DFT results

| crystal | space group | system | functional | lowest zone-centre optic mode frequency (negative when imaginary) [cm^-1] |
|---|---|---|---|---|
| ordered Si$_{0.5}$Ge$_{0.5}$ | Ama2 | -1.6% uniaxial strain along [100] | DFT-LDA | 70.83 |